DFT results

Task: estimate the PBEsol+SOC result for Pb2CrO4 (space group #139).
Answer: magnetic moment 0.28 μ_B/atom